DFT results

compound & space group & theory & energy of mixing from Rb3LiAg2Bi2 and Rb3LiAg2Sb2 in the Pm structure [meV/atom] \\
\hline
monoclinic Rb₃LiAg₂BiSb & Pm & r2SCAN & -0.738 \\